{"formula": "Ti9NbZn2", "sg": "P4/mmm", "xc": "HSEsol", "DOS within ~0.4 eV of EF [states/eV per atom]": 0.863}
{"formula": "Ag2CuSn", "sg": "Pmmn, No. 59", "xc": "LDA", "DOS within ~0.4 eV of EF [states/eV per atom]": 0.275}
{"formula": "CaNi4Sb2", "sg": "P42/mnm", "case": "neutral Ni vacancy, 28-atom cell", "xc": "SOGGA11", "DOS within ~0.4 eV of EF [states/eV per atom]": 0.924}
{"formula": "Fe5Si3", "sg": "Im-3m, No. 229", "case": "iron-site manganese (Mn_Fe) (next to 8 Fe), 10% Mn", "xc": "MS-B86bl", "DOS within ~0.4 eV of EF [states/eV per atom]": 0.418, "DOS spin polarization near EF [%]": 75.71, "net magnetic moment of the simulation cell (spin only) [μ_B]": 7, "largest atomic spin magnetic moment [μ_B]": 2.774}
{"formula": "Pd14ScV", "sg": "P4/mmm, No. 123", "case": "neutral missing palladium atom (Va_Pd) (site 1 of 5), 32-atom cell", "xc": "PBEsol", "DOS within ~0.4 eV of EF [states/eV per atom]": 1.169, "DOS spin polarization near EF [%]": 7.17, "net magnetic moment of the simulation cell (spin only) [μ_B]": 1.655, "largest atomic spin magnetic moment [μ_B]": 0.784}
{"formula": "In4Ga2N3As3", "sg": "P3m1", "case": "Mg substituting for In (site 4 of 4), 1 in 16", "xc": "PBEsol", "DOS within ~0.4 eV of EF [states/eV per atom]": 0.155}
{"formula": "CoRb2S2", "sg": "Ibam, No. 72", "case": "sulfur-site phosphorus (P_S), 12.5% P", "xc": "r2SCAN", "remark": "not the ground state", "DOS within ~0.4 eV of EF [states/eV per atom]": 0.144, "DOS spin polarization near EF [%]": -36.30, "net magnetic moment of the simulation cell (spin only) [μ_B]": 13, "largest atomic spin magnetic moment [μ_B]": 2.495}
{"formula": "Y4Co4Ga", "sg": "C2/m", "xc": "HSE06", "DOS within ~0.4 eV of EF [states/eV per atom]": 0.524}
{"formula": "AlC3Nb4 MAX phase", "case": "aluminum-site lithium (Li_Al), 12.5% Li", "xc": "r2SCAN", "DOS within ~0.4 eV of EF [states/eV per atom]": 0.260}
{"formula": "Ba2AgCu", "sg": "Pmc21", "case": "Sr substituting for Ba (next to 4 Ag and 3 Cu), 1 in 16", "xc": "r2SCAN", "DOS within ~0.4 eV of EF [states/eV per atom]": 0.667}
{"formula": "Cu3SbS4", "sg": "Pmn21", "case": "Bi substituting for Cu (site 1 of 2), 1 in 12", "xc": "r2SCAN", "DOS within ~0.4 eV of EF [states/eV per atom]": 0.236}
{"formula": "Al8Mo3", "sg": "C2/m, No. 12", "case": "aluminum-site lithium (Li_Al) (site 4 of 4), 1 in 24", "xc": "r²SCAN+SOC", "DOS within ~0.4 eV of EF [states/eV per atom]": 0.281}
{"formula": "V8Co", "sg": "I4/mmm", "case": "neutral V vacancy (next to 1 Co and 13 V), 27-atom cell", "xc": "PBEsol", "DOS within ~0.4 eV of EF [states/eV per atom]": 1.180}
{"formula": "Au3Sn", "sg": "Cmcm", "xc": "SG4", "DOS within ~0.4 eV of EF [states/eV per atom]": 0.398}
{"formula": "CGe4Si11", "sg": "Pm, No. 6", "case": "silicon-site phosphorus (P_Si) (site 9 of 11), 1 in 22", "xc": "r2SCAN", "DOS within ~0.4 eV of EF [states/eV per atom]": 0.112}
{"formula": "Co4Fe3", "sg": "R-3m, No. 166", "xc": "PBEsol", "DOS within ~0.4 eV of EF [states/eV per atom]": 0.855, "DOS spin polarization near EF [%]": -55.26, "largest atomic spin magnetic moment [μ_B]": 2.732}
{"formula": "PtSe4Y5", "sg": "Fmmm, No. 69", "case": "selenium-site sulfur (S_Se) (site 1 of 2), 1 in 12", "xc": "r2SCAN", "DOS within ~0.4 eV of EF [states/eV per atom]": 0.522}
{"formula": "211 MAX phase AlCTi2", "case": "titanium-site scandium (Sc_Ti), 1 in 16", "xc": "r2SCAN", "DOS within ~0.4 eV of EF [states/eV per atom]": 0.383}
{"formula": "Ca2La2Ru", "sg": "P4/mmm", "xc": "SOGGA", "DOS within ~0.4 eV of EF [states/eV per atom]": 0.982}
{"formula": "Pd2Ag5", "sg": "P-1", "case": "neutral Ag vacancy (next to 6 Ag and 6 Pd), 28-atom cell", "xc": "r2SCAN", "DOS within ~0.4 eV of EF [states/eV per atom]": 0.272}
{"formula": "TaCo4Ag", "sg": "F-43m", "case": "neutral Ag vacancy, 24-atom cell", "xc": "optB86b-vdW", "DOS within ~0.4 eV of EF [states/eV per atom]": 1.363, "DOS spin polarization near EF [%]": -47.33, "net magnetic moment of the simulation cell (spin only) [μ_B]": 13.72, "largest atomic spin magnetic moment [μ_B]": 1.013}
{"formula": "Ru15Si16Zn", "sg": "Fm-3m, No. 225", "xc": "WC", "DOS within ~0.4 eV of EF [states/eV per atom]": 0.226}
{"formula": "Ca3InRh8", "sg": "Cm, No. 8", "xc": "BEEF-vdW", "DOS within ~0.4 eV of EF [states/eV per atom]": 1.041}
{"formula": "WRuCu2Al6", "sg": "C2", "case": "Au substituting for Cu (14-fold site), 1 in 6", "xc": "r2SCAN", "DOS within ~0.4 eV of EF [states/eV per atom]": 0.431}